DFT results

Sr2SiGeH12 in R-3m, +2.4% biaxial strain in the (0001) plane, other dimensions held; PBEsol; E_strained − E_unstrained: 2.900 meV/atom; half-trace of the in-plane stress tensor (compression negative): 2.128 GPa